Simulation summary

At the r2SCAN+U level, KTi2F7 [P2/m] shows an average volume per atom of 13.3 A^3/atom.
At the r²SCAN level, half-Heusler HfPtSn shows a density ρ of 12.80 g cm⁻³, a formation energy ΔE_cp relative to the most competing phases of -231 meV/atom and an atomisation energy per atom of 6.19 eV atom⁻¹.
According to r2SCAN+U, KMo2F7 [I4/mmm] has a site magnetic moment (max.) of 1.57 μ_B, a μ_0M of 0.00 T and an E(lowest non-FM order) − E(FM) of -8 meV per magnetic atom.
At the r²SCAN level, Y2Ni2Ge [Immm] shows a density ρ of 6.73 g cm⁻³, a formation energy ΔE_cp relative to the most competing phases of 52 meV/atom, an atomisation energy per atom of 4.91 eV atom⁻¹ and an electronic density of states at the Fermi level N(E_F) of 0.65 per eV per atom.
At the r²SCAN level, Ra3BaSi2O4 [Pmn2_1] shows a formation energy of -2.30 eV atom⁻¹.
At the GGA-PBE level, Li3Si [R-3m] shows a density ρ of 1.40 g cm⁻³, a formation energy ΔE_cp relative to the most competing phases of 62 meV/atom, an atomisation energy per atom of 2.55 eV atom⁻¹ and an electronic density of states at the Fermi level N(E_F) of 0.30 per eV per atom.
At the r²SCAN level, La2ScTiO6 [P2_1/c] shows a formation energy of -3.67 eV atom⁻¹.
At the r2SCAN+DMFT on the frontier bands at 600 K with U = 3.2 eV and J = 0.29 eV level, Sr2ZrNbO6 [P21/c] (u: 3.2, j: 0.29, bands: r2scan, kelvin: 600) shows an instantaneous local magnetic moment along one axis from DMFT on the frontier bands of 1 μ_B.
At the r²SCAN level, La3Cd2Al7 [R-3m] shows an average volume per atom of 21.9 A^3/atom.
According to r2SCAN+U, Ni2FeOF5 [Pca2_1] has an average volume per atom of 10.9 A^3/atom.
At the r2SCAN+rVV10 level, Zn4TlAs3 [R-3m] shows a formation energy of -0.17 eV atom⁻¹.
At the GGA-PBE level, FeRhGe [Pnma] shows an average volume per atom of 13.6 A^3/atom.
At the HSE level, BeF2 [I-42d] shows a formation energy of -3.42 eV atom⁻¹. Experiment gives BeF2 (quartz type, P3121) a formation enthalpy of -1026.8 kJ/mol (298 K).
At the r²SCAN level, Bi2TcO5 [C2/m] shows a net magnetization of 0.00 Bohr magnetons per atom.
At the r²SCAN level, SrCaCdN2 [P3m1] shows an average volume per atom of 17.3 A^3/atom.
At the GGA-PBE level, Mg2MnH7 [Cmcm] shows a formation energy of -0.19 eV atom⁻¹.
At the r²SCAN level, LiTiReAs [F-43m] shows an average volume per atom of 14.0 A^3/atom.
At the r²SCAN level, Ti2N [P6_3mc] shows a net magnetization of 0.24 Bohr magnetons per atom.
According to r2SCAN+rVV10, P5Te [C2/m] has a net magnetization of 0.00 Bohr magnetons per atom.
According to r²SCAN, Li3Mn2GeAs [P4mm] has a maximal altermagnetic spin-splitting energy of 0.83 eV, a mean altermagnetic spin-splitting energy ⟨ΔE⟩ of 0.169 eV and an E(lowest non-altermagnetic order) − E(lowest altermagnetic order) of 2.1 meV per magnetic atom.
At the r²SCAN level, K2AgCuF6 [P4/mmm] shows an average volume per atom of 14.7 A^3/atom.
According to r2SCAN+rVV10, LaAuO2(SeO3) [P-1] has a formation energy of -1.62 eV atom⁻¹.
At the r2SCAN+U level, RbCrF3 [Cmcm] shows a formation energy of -2.75 eV atom⁻¹.
At the r2SCAN+D4 level, As4O4Cl12 [P-1] shows a formation energy of -0.81 eV atom⁻¹.
According to r²SCAN, Mg2V3N5 [P-1] (spin polarization neglected) has an average volume per atom of 9.0 A^3/atom.
At the PBEsol+DMFT at 600 K, paramagnetic level, O'3-NaNiO2 (double counting: following, kelvin: 600) shows a largest long-time local moment (z component, paramagnetic DMFT) of 1.0 μ_B and a largest equal-time local moment ⟨m_z²⟩^(1/2) from dynamical mean-field theory (DMFT) of 1.35 μ_B.
According to r2SCAN+U, NaCr2O5 [C2/c] has an average volume per atom of 11.6 A^3/atom.
At the LDA level, Bi2Ge2Te5 [P-3m1] shows a density ρ of 7.58 g cm⁻³. In experiments on it, the density is 7.17 g/cm³ (trigonal, 293 K, from X-ray cell).
According to r2SCAN+rVV10, MnNi3Be4 [I4/mmm] has a net magnetization of 0.31 Bohr magnetons per atom.
At the HSE06 under pressure (with r2SCAN+rVV10's cells and pressures) level, ordered HgTe0.5S0.5 [P3_221] shows a dE_g/d(ln V) (HSE06) of 4.68 eV and a HSE06 minimum direct gap deformation potential dE_g^dir/d ln V of 4.68 eV.
According to r²SCAN, RaBaPo2 [R-3m] has a net magnetization of 0.00 Bohr magnetons per atom.
According to HSE, RbCd4As3 [P4/mmm] has a calculated energy gap of 0.62 eV.